Formula	Space group	System	Functional	Remark	Result	expt.
CdO	Fm-3m	-	PET-OMat-S (machine-learned potential)	-	longitudinal speed of sound in a polycrystal 4.794 km/s; transverse speed of sound in a polycrystal 2.330 km/s; elastic Debye temperature 325.8 K	Debye temperature = 415 K (cubic)
CuFeOS	P3m1	at the lattice parameters of CuFeOSe	PBE	-	magnetic moment 1.1 μB per atom	-
Si$_2$CO$_6$	C2	+2.4% axial strain along [010] at fixed cross-section	LDA	-	mean distance to the nearest neighbour 1.482 Å; shortest distance from Si to its first shell of neighbours 1.609 Å; longest distance from Si to its first shell of neighbours 1.640 Å	-
GeNbCSn	P3m1	-	PBEsol	-	formation energy 0.7 eV per atom	-
Ir$_2$PtNiSi$_4$	Pm	at the lattice parameters of Co$_2$PtNiSi$_4$	SCAN	doubtful: the k-mesh, or the interpolation on it, may be too coarse	density of states within about 0.2 eV of the Fermi level 0.208 states/eV per atom	-
InGaSSe	-	sheet	PBEsol	-	lattice constant a 3.773 Å; mean distance to the nearest neighbour 2.498 Å; height between the outermost atoms 5.021 Å	-
SnSiC$_2$	P$\bar{4}$m2	under biaxial strain of -1% in the (100) plane	PET-OMat-S (machine-learned potential)	-	energy relative to the unstrained cell 3.177 meV/atom; mean in-plane stress, positive in tension -3.894 GPa	-
Ge$_2$SSe	Pmn2$_1$	under biaxial strain of -1% in the (010) plane	rev-vdW-DF2	-	volume 22 Å³ per atom	-
WVSe$_2$Te$_2$	P$\bar{6}$m2	non-spin-polarized	r2SCAN	doubtful: it includes the strain energy of another functional's geometry	energy relative to the ferromagnetic start 213.7 meV per V atom	-
FeBN2	P-3m1	-	rev-vdW-DF2	-	lattice constant a 2.622 Å; lattice constant c 13.07 Å; density 4.042 g/cm³; mean distance to the nearest neighbour 1.619 Å	-
tungsten digermanide	I4/mmm	at the lattice parameters of WSi$_2$	PBEsol	without LO-TO splitting	highest zone-center phonon 326 cm⁻¹	-
W3NbS7Se	P3m1	-	r2SCAN	-	density of states within about 0.4 eV of the Fermi level 0.204 states/eV per atom	-
2H-copper gallium oxide	P6$_3$/mmc	-	PBEsol	-	lowest optical phonon at the zone centre (negative if imaginary) 54.27 cm⁻¹; mean electronic relative permittivity 5.932; long-wavelength refractive index (mean over directions) 2.436	-
tetragonal BaSrHf2O6	P4/mmm	-	PBE	-	density 7.763 g/cm³; mean distance to the nearest neighbour 2.256 Å; lattice constant a 5.898 Å; lattice constant c 4.168 Å; mean distance from the Hf site to its 6 nearest neighbours 2.085 Å	-
PtReS4	P2/m	at 2 GPa	r2SCAN+rVV10	-	density of states within about 0.2 eV of the Fermi level 0.501 states/eV per atom	-
InGaPAs	P3m1	2 GPa	PBEsol	-	change in volume -2.837 %	-